DFT results

| Formula | Symmetry | Case | Theory | Surface energy γ [J/m^2] |
|---|---|---|---|---|
| L12 TiPd3 | Pm-3m | (221) surface | r²SCAN+rVV10 | 2.31 |